We ran HISS on Hf$_{5}$In in P4/mmm and found that its density of states within about 0.4 eV of the Fermi level is 0.684 states/eV per atom.
We ran DFT-r2SCAN on P substituting for N in V3Ga2N in P4132 (1 in 4) and found that its density of states within about 0.4 eV of the Fermi level is 0.612 states/eV per atom.